DFT results

LDA run on polar Pca2₁ phase of HfO2 with 6.25 cat.% Sn, epitaxial constraint: polar phase (111), biaxial strain +2%, orientation of lowest energy for this phase, 1 SQS, Hf30Sn2O64 (remark: not checked against measurements) finished: relative energy (polar Pca2_1 film = 0) = 0.0 meV per formula unit
r²SCAN run on antipolar orthorhombic (Pbca) HfO2 with Er on 6.25% of the cation sites and compensating vacancies on 1.56% of the O sites, clamped to the polar phase's (111) plane at 0% biaxial strain, in its own lowest orientation, one quasi-random Hf30Er2O63 cell (remark: not checked against measurements) finished: relative energy (polar Pca2_1 film = 0) = -12.7 meV per formula unit
r2SCAN+rVV10 run on Sr-substituted Pbca Hf0.5Zr0.5O2 (antipolar orthorhombic), Sr/(all cations) = 3.12%, compensating O vacancy site fraction = 1.56%, epitaxial constraint: polar phase (001), biaxial strain +1%, orientation of lowest energy for this phase, 1 SQS, Zr16Hf15SrO63 (remark: not checked against measurements) finished: relative energy (polar Pca2_1 film = 0) = -21.1 meV per formula unit
HSE06 on r2SCAN+rVV10 geometries run on monoclinic (P21/c) HfO2 with Y on 6.25% of the cation sites and compensating vacancies on 1.56% of the O sites, clamped to the polar phase's (111) plane at +1% biaxial strain, in its own lowest orientation, one quasi-random Hf30Y2O63 cell (remark: not checked against measurements) finished: relative energy (polar Pca2_1 film = 0) = 44.5 meV per formula unit
GGA-PBEsol run on ferroelectric orthorhombic (Pca2_1) HfO2 with 3.12% uncompensated oxygen vacancies (per O site), epitaxially matched to polar-phase (001) at -2% in-plane biaxial strain, oriented to minimize its own energy, Hf32O62 cell (remark: not checked against measurements) finished: relative energy (polar Pca2_1 film = 0) = -19.3 meV per formula unit
LDA run on antipolar orthorhombic (Pbca) Hf0.5Zr0.5O2 with uncompensated vacancies on 1.56% of the O sites, clamped to the polar phase's (111) plane at 0% biaxial strain, in its own lowest orientation, one quasi-random Hf16Zr16O63 cell (remark: not checked against measurements) finished: relative energy (polar Pca2_1 film = 0) = -17.0 meV per formula unit
LDA run on La-substituted Pbca ZrO2 (antipolar orthorhombic), La/(all cations) = 6.25%, compensating O vacancy site fraction = 1.56%, epitaxial constraint: polar phase (001), biaxial strain 0%, orientation of lowest energy for this phase, 1 SQS, Zr30La2O63 (remark: not checked against measurements) finished: relative energy (polar Pca2_1 film = 0) = -5.4 meV per formula unit
HSE06 on r2SCAN+rVV10 geometries run on monoclinic (P21/c) ZrO2 with Al on 12.5% of the cation sites and compensating vacancies on 3.12% of the O sites, clamped to the polar phase's (111) plane at +2% biaxial strain, in its own lowest orientation, one quasi-random Zr28Al4O62 cell (remark: not checked against measurements; the polar phase is strongly distorted) finished: relative energy (polar Pca2_1 film = 0) = 19.9 meV per formula unit
HSE06 on r2SCAN+rVV10 geometries run on t-phase HfO2 (P42/nmc) with 12.5% La (cation-site basis) and 3.12% compensating O vacancies (O-site basis), epitaxial constraint: polar phase (111), biaxial strain 0%, orientation of lowest energy for this phase, 1 SQS, Hf28La4O62 (remark: the same calculation in r2SCAN+rVV10 missed its lab check; the tetragonal cell is distorted, and is tetragonal only on average; nearer to cubic than to tetragonal) finished: relative energy (polar Pca2_1 film = 0) = -16.4 meV per formula unit
r2SCAN+rVV10 run on t-phase ZrO2 (P42/nmc) with 6.25% Ca (cation-site basis) and 3.12% compensating O vacancies (O-site basis), epitaxial constraint: polar phase (001), biaxial strain 0%, orientation of lowest energy for this phase, 1 SQS, Zr30Ca2O62 (remark: this method missed its lab check; the polar phase is strongly distorted; the tetragonal cell is distorted, and is tetragonal only on average) finished: relative energy (polar Pca2_1 film = 0) = -9.0 meV per formula unit
HSE06 on r2SCAN+rVV10 geometries run on antipolar orthorhombic (Pbca) ZrO2 with In on 6.25% of the cation sites and compensating vacancies on 1.56% of the O sites, clamped to the polar phase's (111) plane at -2% biaxial strain, in its own lowest orientation, one quasi-random Zr30In2O63 cell (remark: not checked against measurements) finished: relative energy (polar Pca2_1 film = 0) = -8.2 meV per formula unit
r²SCAN run on non-polar orthorhombic (Pbcn) Hf0.5Zr0.5O2 with Y on 6.25% of the cation sites and Ta on 6.25% of the cation sites, clamped to the polar phase's (001) plane at -2% biaxial strain, in its own lowest orientation, one quasi-random Hf14Zr14Y2Ta2O64 cell (remark: not checked against measurements) finished: relative energy (polar Pca2_1 film = 0) = 4.2 meV per formula unit
r²SCAN run on N-doped m-HfO2 (P21/c), 3.12% of anion sites substituted, with 1.56% compensating O vacancies, epitaxially matched to polar-phase (111) at 0% in-plane biaxial strain, oriented to minimize its own energy, Hf32O61N2 cell (remark: not checked against measurements; the monoclinic phase is strongly distorted) finished: relative energy (polar Pca2_1 film = 0) = 20.9 meV per formula unit
GGA-PBEsol run on beryllium-doped ZrO2 in the polar Pca2_1 phase, Be on 3.12% of cation sites with compensating V_O on 1.56% of O sites, epitaxial constraint: polar phase (001), biaxial strain 0%, orientation of lowest energy for this phase, 1 SQS, Zr31BeO63 (remark: not checked against measurements) finished: relative energy (polar Pca2_1 film = 0) = 0.1 meV per formula unit
LDA run on P21/c Hf0.5Zr0.5O2 with 3.12% of the cations replaced by Be, charge-balanced by O vacancies at 1.56% site concentration, epitaxial constraint: polar phase (001), biaxial strain +2%, orientation of lowest energy for this phase, 1 SQS, Zr16Hf15BeO63 (remark: not checked against measurements) finished: relative energy (polar Pca2_1 film = 0) = -76.3 meV per formula unit
r2SCAN+rVV10 run on tetragonal (P42/nmc) HfO2 with Sc on 12.5% of the cation sites and compensating vacancies on 3.12% of the O sites, clamped to the polar phase's (111) plane at -2% biaxial strain, in its own lowest orientation, one quasi-random Hf28Sc4O62 cell (remark: this method missed its lab check; the tetragonal cell is distorted, and is tetragonal only on average) finished: relative energy (polar Pca2_1 film = 0) = -6.1 meV per formula unit